With DFT-HSE06, we obtain for CsKCdO<sub>2</sub> (C2/m, #12) (remark: doubtful: it includes the strain energy of another functional's geometry) a formation energy of -1.04 eV/atom.